At the r2SCAN level, CaCu4Al8 (space group #139) shows a r2SCAN resistivity of a square wire of width 8 nm at 300 K, including any spin-orbit correction of 26.1 uOhm cm, a Drude momentum relaxation time of electrons at 300 K in r2SCAN, with any spin-orbit coupling correction included of 22.5 fs, a phonon-limited resistivity at 77 K from the Ziman formula (r2SCAN, including any spin-orbit correction) of 1.14 uOhm cm, a ħω_p (r2SCAN, incl. any SOC correction) of 4.60 eV, a d ln ρe-ph/dT at T = 300 K (r2SCAN, SOC-corrected where applicable) of 0.392 % per K and a r2SCAN electrical resistivity anisotropy ratio (max/min, including any SOC correction) of 1.06. At the r2SCAN level, β-Nb2C (space group #162) shows a r2SCAN resistivity of a square wire of width 8 nm at 300 K, including any spin-orbit correction of 47.5 uOhm cm, a Drude momentum relaxation time of electrons at 300 K in r2SCAN, with any spin-orbit coupling correction included of 13.2 fs, a phonon-limited resistivity at 77 K from the Ziman formula (r2SCAN, including any spin-orbit correction) of 4.33 uOhm cm, a ħω_p (r2SCAN, incl. any SOC correction) of 3.13 eV, a d ln ρe-ph/dT at T = 300 K (r2SCAN, SOC-corrected where applicable) of 0.400 % per K and a ρ_max/ρ_min over crystal directions of 1.41.